Calculated properties

orthorhombic rubidium zinc aluminum phosphide (RbZnAlP2) (Cccm, orthorhombic) / r2SCAN meta-GGA / net magnetic moment 0.0 μB/atom
MgGa2S4 (I-4) / an optimally tuned hybrid (PBE-based) / tuned share of exact exchange at short range 32.0 % / spread of the Wannier function that it's tuned on 1.93 Å²
MgCuP (Pnma) / r2SCAN meta-GGA / net magnetic moment 0.0 μB/atom
SbOCl (Pnma) / HSE06 hybrid DFT / computed least direct gap 3.18 eV
trigonal ScGe2As3S (P3m1, trigonal) / r2SCAN+rVV10 / computed band gap 0.0 eV
Li2ZnGeS4 (Pmn21) / r2SCAN meta-GGA / formation energy -1.0 eV/atom
CaSnO3 (R-3) / HSE06 hybrid DFT / computed least direct gap 5.07 eV
orthorhombic calcium platinum germanide (CaPtGe) (Pnma, orthorhombic) / DFT (PBEsol) / density 8.87 g/cm³ / states at Fermi level 0.43 per eV per atom
hexagonal radium hafnium sulfide (RaHfS3) (P6_3/mmc, hexagonal) / r2SCAN, of the electrons alone, at long wavelengths / birefringence 0.386 / refractive index 2.696
cubic Li-Mo-Tc compound LiMoTc2 (Fm-3m, cubic) / r2SCAN meta-GGA / volume 14 Å³/atom
rhombohedral thallium yttrium gallium sulfide (TlY2GaS4) (R-3m, rhombohedral) / HSE06 hybrid DFT / computed band gap 1.8 eV
tetragonal thallium tin iodide (TlSn2I5) (I4/mcm, tetragonal) / r2SCAN+rVV10 / formation energy -0.6 eV/atom
Y2MgGa2 (P4/mbm) / r2SCAN meta-GGA / formation energy -0.6 eV/atom
monoclinic Na2CN2 (C2/m, monoclinic) / r2SCAN meta-GGA / density 2.19 g/cm³ / energy above competing phases -158 meV/atom
monoclinic Na3BO3 (P2_1/c, monoclinic) / DFT (PBEsol) / net magnetic moment 0.0 μB/atom
trigonal rubidium lithium chloride (RbLiCl2) (P3_121, trigonal) / r2SCAN meta-GGA (remark: without LO-TO splitting) / highest zone-center phonon frequency 410 cm-1